Computed values

HfS2 (P-3m1) with Nb on 2.08% of the Hf sites (3.1×10²⁰ cm⁻³), bulk layered crystal, periodic array of neutral dopants, at the undoped r2SCAN+rVV10 lattice, site symmetry 2/m by r2SCAN+rVV10 (remark: not checked against measurements; another form is close in energy, and other methods may prefer it) -> mean nearest-neighbour distance of niobium 2.512 Å, min. NN distance of Nb 2.477 Å, longest Nb nearest-neighbor bond length 2.529 Å, Nb off-centering distance 0.00 Å, spin magnetic moment per dopant atom 1 μB, average first-nearest-neighbor (1NN) distance at the host site prior to substitution 2.539 Å
MgZnO2(Pmc21):Nb_Zn 6.25%, 1.3×10²¹ cm⁻³, ordered alloy, periodic array of neutral dopants, at the undoped r2SCAN lattice, site symmetry m by r²SCAN (remark: not checked against measurements) -> mean nearest-neighbour distance of niobium 2.066 Å, min. NN distance of Nb 2.026 Å, longest Nb nearest-neighbor bond length 2.185 Å, Nb off-centering distance 0.33 Å, spin magnetic moment per dopant atom 2.02 μB, average first-nearest-neighbor (1NN) distance at the host site prior to substitution 1.982 Å